First-principles data

We ran ωB97X-D3(BJ) on the product complex of the vapor-phase ligand redistribution Ir(CH<sub>2</sub>CHCH<sub>2</sub>)(CO)<sub>3</sub> + BH<sub>3</sub> → IrH(CO)<sub>3</sub> + BH<sub>2</sub>CH<sub>2</sub>CHCH<sub>2</sub> (singlet spin state) and found that its Ir-C distance (bond that the reaction breaks) is 2.18 Å, its Ir-C Mayer bond order (bond that the reaction breaks) is 1.13, its B-H distance (bond that the reaction breaks) is 3.53 Å, its B-H Mayer bond order (bond that the reaction breaks) is 0.00, its Ir-H distance (bond that the reaction forms) is 1.62 Å and its Ir-H Mayer bond order (bond that the reaction forms) is 0.81. We ran ωB97X-D3(BJ) on the gas-phase ligand exchange Ir(EtCp)(chd) + AlH3 → IrH(chd) + AlH2(EtCp) (chd: 1,3-cyclohexadiene) and found that its Ir-C distance (reacting bond in the first reactant) is 2.19 Å, its Ir-C Mayer bond order (reacting bond in the first reactant) is 2.12, its Hirshfeld charge on the Ir in the first reactant is 0.15 e, its Al-H distance (reacting bond in the second reactant) is 1.59 Å, its Al-H Mayer bond order (reacting bond in the second reactant) is 0.95 and its Hirshfeld charge on the Al in the second reactant is 0.49 e.